Calculated properties

crystal, space group, case, method, remark, result
gas-phase reaction BHMe2 → BHMe + Me, -, -, a collision-limit estimate on CCSD(T)//PBE0-D3(BJ), not checked against measurements, log10 of an upper bound on the high-pressure rate constant in s⁻¹ (200 °C) -29.5; log10 of an upper bound on the high-pressure rate constant in s⁻¹ (300 °C) -21.1; log10 of an upper bound on the high-pressure rate constant in s⁻¹ (400 °C) -15.3
P in place of one Mo atom 4.6 Å below the Mo(100) surface, -, -, RPBE on rescaled rev-vdW-DF2 geometries, the same calculation in rev-vdW-DF2 missed its lab check on pure metals, "substitution energy (P taken from gaseous PH3 minus 3/2 H2, Mo returned to solid Mo) 0.66 eV"
the reaction AlH2I* → AlH2* + I* on Al/Rh-terminated RhAl(110), -, -, harmonic transition-state theory on optB88-vdW//rev-vdW-DF2, "the same calculation in rev-vdW-DF2 missed its lab check on barriers; the barrier may be far too high, as the path may not begin at the reactant's lowest pose; the saddle is mainly another motion than the bond's breaking", "log10 of the backward rate constant in s⁻¹ (300 °C, per site at unit coverages) 5.8; log10 of the reaction probability per collision from the gas (300 °C) 0.0"
α-quartz silicon dioxide, -, "O–Hf complex (O_{i}–Hf_{Si}), charge 0, atom: O with 1 O at 1.54 Å, 1 Hf at 2.05 Å and 1 Si at 2.08 Å, part of the defect", HSE06 ΔSCF on r2SCAN geometries, such values missed their lab check, core-level O 1s binding-energy shift (relative to the perfect crystal) 0.88 eV
gaseous PbH, -, name: lead monohydride, ωB97X-D3(BJ), -, zero-point energy 0.103 eV; harmonic wavenumber 1654 cm-1
diamond cubic Si, Fd-3m, "Pt on Si's site, net spin 1 μB at charge +1 and 0 μB at charge 0", DD-r2SCAN, "the spin is unsure; the carrier changes its orbital on the way; such barriers missed their lab check, and real ones can be far lower", Marcus capture barrier (hole capture at charge 0) 0.07 eV
ligand substitution reaction [Ru(H2O)6]³⁺ + C5H5N → [Ru(C5H5N)(H2O)5]³⁺ + H2O in water, -, "ligand, in any protonation state: pyridine", ωB97M-V/SMD//B3LYP-D4 with no outer waters, this method missed its lab check; the method's mean absolute error on like measurements is 8.1 log units, log10 of the binding constant at 25 °C 9.3; standard Gibbs energy of reaction at 25 °C -53.2 kJ/mol
β-Si3N4(0001) with 6.0 NH2/nm² and 6.0 NH/nm², -, "band of the antisymmetric N-H stretch of NH2 bonded to Si (one mode per cell) at the reacting site before the step N-HfCl3* + NH3 → N-HfCl2(NH2)* + HCl (earlier: HfCl4 binds at N-H and loses Cl as HCl), 1.5 nm² cell", rev-vdW-DF2, not checked against measurements, "infrared intensity (per cell, field normal to the surface) 1.3 km/mol"
amorphous InGaZnO_x (In/Ga/Zn molar ratio 3/1/2), -, "Zn atom (bonded to 4 O; 3.71 Å from the defect) at an O vacancy holding one H (charge +1; as H on metal; the missing O was bonded to 1 In, 1 Ga and 2 Zn; nearest metals Ga at 1.7 Å, In at 2.2 Å, Zn at 2.9 Å, Zn at 3.0 Å and Zn at 3.0 Å)", r2SCAN, such values missed their lab check; a learned potential made the glass; includes a lasting rearrangement of the glass, quadrupole coupling C_Q of ⁶⁷Zn -23.1 MHz; field-gradient asymmetry η 0.86
freestanding polar orthorhombic (Pmn2_1) HfO2 (110) slab with 5 cation layers, -, "indexed on a 3.4 × 5.1 × 3.8 Å cell, bare", one-shot HSE06 on r2SCAN+rVV10 orbitals and geometries, not checked against measurements, surface energy (mean of both faces) 1.29 J/m2; energy relative to the bulk monoclinic (P21/c) phase 512.1 meV per cation; energy of the crystal that it was cut from relative to the bulk monoclinic (P21/c) phase 136.2 meV per cation
La_Ga substitutional defect at the 180° DW on (21-30) in wz-GaN, -, "an IDB* with a kink every 2½ cells, whose step moves those kinks, charge 0, one defect per 87 Å² of wall", r2SCAN+rVV10, not checked against measurements, barrier for the wall to step through the defect (easier direction) 0.806 eV; barrier for the wall to step through the defect (harder direction) 0.833 eV; highest overall climb for the wall to pass the defect (easier direction) 1.341 eV; highest overall climb for the wall to pass the defect (harder direction) 1.434 eV; barrier for the same area of wall without the defect 1.138 eV
gas-phase reaction B(vinyl)3 → BH(vinyl)2 + C2H2, -, -, transition-state theory on PBE0-D3(BJ), not checked against measurements, log10 of the high-pressure rate constant in s⁻¹ (200 °C) -10.7; log10 of the high-pressure rate constant in s⁻¹ (300 °C) -6.3; log10 of the high-pressure rate constant in s⁻¹ (400 °C) -3.1